[In(C3H4N2)3(H2O)3]3+ in water, octahedral, singlet, ligand bound by 3 ring N, protonated at ring N ×3; ligand, in any protonation state: imidazole
functional: B3LYP-D4/C-PCM with no outer waters
bond length from In to the ligand's ring N: 2.193 Å
shortest bond length from In to water: 2.265 Å
longest bond length from In to water: 2.272 Å